DFT results

An O atom (bonded to 1 In and 2 Ga; 3.01 Å from the defect) at an O vacancy (charge 0; the missing O was bonded to 3 Ga; nearest metals Ga at 1.5 Å, Ga at 1.6 Å, Ga at 2.4 Å, In at 3.4 Å and Ga at 3.4 Å) in In-Ga-O in the amorphous phase (In:Ga at. ratio 1:1) was studied in r2SCAN (remark: such values missed their lab check; a learned potential made the glass), where its ¹⁷O quadrupole coupling constant (C_Q) equals 5.48 MHz and its EFG asymmetry parameter η equals 0.23. a shorted metal-ferroelectric-metal structure of Pca2_1 Hf$_{0.5}$Zr$_{0.5}$O$_2$(111) with Ru(0001) as top and bottom electrodes (6 cation planes thick, ordered alloy, hcp Ru strained to fit the film, abrupt single-domain model, polarization counted from cubic fluorite, with Mo in place of all the outermost cations and 1 O added for each outermost cation at its top interface, polarized away from the top interface) was studied in LDA on r2SCAN+rVV10 geometries (remark: the same calculation in HSE06 missed its lab check), where its electron Schottky barrier height with polarization pointing away from the interface equals 2.13 eV, its conduction-band offset from the electrode Fermi level (P toward the interface) equals 1.77 eV, its φ$_{Bp}$ at the interface where P points from the electrode into the film equals 1.86 eV and its hole SBH at the interface on the head side of the polarization vector equals 2.22 eV.